DFT results

When Cl_i defect in amorphous Ga-Zn oxide, cation ratio Ga:Zn = 1:2 (charge -1, as a chloride ion, with Cl bonded to Zn at 2.41 Å, Zn at 2.42 Å, Zn at 2.47 Å) is calculated with r2SCAN meta-GGA (remark: a learned potential made the glass), the ω_max of the defect (harmonic, host fixed) is 236 cm⁻¹ and the Bader charge of that Cl is -0.64 e. When the tetragonal polymorph of Hf₀.₅Zr₀.₅O₂ (P42/nmc) with titanium replacing 6.25% of the host cations (clamped to the polar phase's (001) plane at 0% biaxial strain, in its own lowest orientation, one quasi-random Hf15Zr15Ti2O64 cell) is calculated with r2SCAN meta-GGA (remark: the same calculation in r2SCAN+rVV10 missed its lab check; the tetragonal cell is distorted, and is tetragonal only on average), the mean strain-clamped static permittivity, electronic plus ionic is 42.2, the static permittivity normal to the film at fixed strain, with its fourfold axis in the film's plane is 57.9, the lowest principal low-frequency permittivity at constant strain, electronic plus ionic is 18.2, the intermediate principal static dielectric constant at constant strain is 50.1 and the largest principal low-frequency dielectric constant, clamped (fixed strain) is 58.4. When cyclo[C(CHCH)CCHCHCHCH]* + O* → cyclo[C(CCH)CCHCHCHCH]* + OH* on Ru(10-15) is calculated with optB88-vdW//rev-vdW-DF2 (remark: the same calculation in rev-vdW-DF2 missed its lab check), the E_act vs. separately adsorbed reactants is 1.42 eV. We ran r²SCAN+rVV10 on one HF molecule in OH-containing amorphous SiO₂ (OH/Si molar ratio 1/6, cell composition Si₃₆O₇₅H₆) (at one cell's bottleneck, in a ring of 9 Si and 9 O atoms, centred 2.17 Å from the nearest atom of the undisturbed glass, closest contact H to O 1.73 Å) (remark: not checked against measurements; the glass is a bond-switching model) and found that its percolation barrier for permeation through the glass, measured from the free gas is -0.15 eV, its diffusion activation energy ED (maximum along the most favourable pathway through the glass, measured from the most stable site) is 0.59 eV and its permeation-barrier zero-point correction ΔE_ZPE is 0.07 eV. We ran HSE06-D3(BJ)//r²SCAN+rVV10 on the reaction N-H* + RuCpEt(CO)2 → N-Ru(C5H5)(CO)2* + C2H6 (RuCpEt(CO)2 = dicarbonyl(cyclopentadienyl)(ethyl)ruthenium) on amorphous Si₃N₄ with 4.3×10¹⁴ cm⁻² NH₂ and 4.3×10¹⁴ cm⁻² NH (1.16 nm² cell) (remark: r2SCAN+rVV10 missed its lab check on barriers; its edge-sharing tetrahedra may be unusually reactive; one patch of a glass that a learned potential made; the slab has a lower form) and found that its activation energy from the adsorbed state is 2.32 eV and its ETS − E(separated reactants) is 1.41 eV. When gaseous GaI3 (name: gallium triiodide) is calculated with ωB97X-D3(BJ), the zero-point energy is 0.063 eV. When the gas-phase dissociation TaCl4(NHtBu) → TaCl3(NHtBu) + Cl is calculated with PBE0-D3(BJ)//ωB97X-D3(BJ) (remark: not checked against measurements), the energy required to break the bond at T = 0 K is 3.73 eV. When Nb [Im-3m] (in shear on (123) along [11-1], other stresses relaxed) is calculated with r2SCAN meta-GGA (remark: the structure may change to another form before the highest stress), the strain perpendicular to the slip plane at a shear strain of 1.92% is 0.1 %, the strain perpendicular to the slip plane at a shear strain of 2.4% is 0.0 %, the strain perpendicular to the slip plane at a shear strain of 3.5% is 0.3 %, the strain perpendicular to the slip plane at a shear strain of 7% is 1.7 %, the strain perpendicular to the slip plane at a shear strain of 10.5% is 3.1 % and the strain perpendicular to the slip plane at a shear strain of 14% is 3.9 %. We ran r²SCAN+rVV10 on one cobalt atom on an unsupported 1T-phase TiS₂ monolayer with one sulfur vacancy on the upper side (remark: this method missed its lab check) and found that its −ΔE_ads at the most stable site, relative to the free atom is 4.17 eV, its energy at the penetration transition state, referenced to the free atom is -2.50 eV, its energy at the most stable site relative to bulk Co is 0.72 eV, its ETS for penetration vs. bulk Co is 2.39 eV, its ΔE at the most stable site, relative to an adatom on the defect-free sheet is 0.05 eV and its energy at the top of the pass-through path measured from the adatom state on the pristine monolayer is 1.72 eV. When intralayer N interstitial in free-standing monolayer 2H-WS₂ is calculated with r²SCAN+rVV10, the lowest-energy charge state for a mid-gap Fermi level is 0.00 e. When a Si atom (bonded to 4 Mo of the surface) of reacted SiH2I2 (split into Si (on Mo), 2 × H (on Mo) and 2 × I (on Mo)) on bare Mo(110) (coverage 0.89 per nm²) is calculated with r²SCAN+rVV10 (remark: other products may be lower), the distance from Si to the nearest surface Mo atom is 2.43 Å, the length of the longest bond from silicon to surface molybdenum is 2.81 Å and the z coordinate relative to the highest non-hydrogen atom of the slab without adsorbate is 1.9 Å. When a two-atom system of uncharged Mo and Re in free space (lowest electronic state found, classical scattering by the repulsive part of the potential, by centre-of-mass energy) is calculated with scalar-relativistic LDA (remark: not checked against measurements), the diffusion cross section at 100 eV is 4.61 Å², the diffusion cross section at 300 eV is 3.19 Å², the diffusion cross section at 1000 eV is 1.92 Å² and the diffusion cross section at 3000 eV is 1.08 Å².